Simulation summary

YVO4 (110) (zircon type) covered by Ni (111) / r²SCAN+rVV10 with HSE06 band edges / electron barrier: 0.442 eV
LuPd (110) contact on LaYO3 (100) / r²SCAN+rVV10 with HSE06 band edges (remark: this method failed a lab check: a barrier's change between two metals on one substrate) / electron barrier: 1.73 eV / hole barrier: 4.63 eV
Ni2B (110) contact on AgGaTe2 (110) / r²SCAN+rVV10 with HSE06 band edges (remark: this method failed a lab check: a barrier's change between two metals on one substrate) / electron barrier: 0.436 eV / hole barrier: 0.622 eV
TiAlN2 (001) [rock salt (100)] contact on PbF2 (111) / r²SCAN+rVV10 with HSE06 band edges (remark: this method failed a lab check: a barrier's change between two metals on one substrate) / electron barrier: 1.27 eV / hole barrier: 4.16 eV
1L-MoSSe (Se side down) supported on Fe (110) / r²SCAN+rVV10 with HSE06 band edges (remark: this method failed a lab check: a barrier's change between two contacts, against spectra) / electron barrier: 0.898 eV / hole barrier: 1.05 eV
I4/mmm NbPd3(101) on R-3m NaInSe2(01-12) / r²SCAN+rVV10 with HSE06 band edges (remark: this method failed a lab check: a barrier's change between two metals on one substrate) / electron barrier: 0.487 eV / hole barrier: 1.29 eV
monolayer PtSe2 on Td-WTe2 / r²SCAN+rVV10 with HSE06 band edges (remark: this method failed a lab check: a barrier's change between two contacts, against spectra) / electron barrier: 0.758 eV / hole barrier: 0.984 eV
R-3m Ti5Al2C3(0001) on P21/m HfS3(001) / r²SCAN+rVV10 with HSE06 band edges (remark: this method failed a lab check: a barrier's change between two metals on one substrate) / electron barrier: -0.0805 eV / hole barrier: 2.02 eV
KBr (001) (rock salt type) covered by Rh (111) / r²SCAN+rVV10 with HSE06 band edges / electron barrier: 2.24 eV
1L-ZrS2 supported on Tl (0001) / r²SCAN+rVV10 with HSE06 band edges (remark: this method failed a lab check: a barrier's change between two contacts, against spectra) / electron barrier: 0.278 eV / hole barrier: 1.71 eV
P63/mmc NiSb(0001) on P63/mmc TlInS2(0001) / r²SCAN+rVV10 with HSE06 band edges (remark: this method failed a lab check: a barrier's change between two metals on one substrate) / electron barrier: -0.343 eV / hole barrier: 1.13 eV
Pb (110) contact on CoCr2O4 (110) / r²SCAN+rVV10 with HSE06 band edges (remark: this method failed a lab check: a barrier's change between two metals on one substrate) / electron barrier: 1.84 eV / hole barrier: 2.02 eV